Computed values

Task: estimate the HSE06@PBE result for the (010) surface of Cd₂HgMgSe₄ (space group Cm) (slab thickness = 4.3 Å).
Answer: calculated band gap 2.70 eV

Task: estimate the r²SCAN result for ZnAl2Se4 (space group I-4).
Answer: mean electron effective mass 0.22 m_e

Q: What does HSE give for Ge3Si3N8 (space group Pm)?
A: The calculated widest gap near the Fermi level is 4.909 eV and the calculated gap between filled and empty levels is 4.909 eV.

Task: estimate the GGA-PBE result for copper aluminum ditelluride (space group R3̄m).
Answer: density of states within about 0.2 eV of the Fermi level 0.467 states/eV per atom and mean Fermi velocity 5.644 10⁵ m/s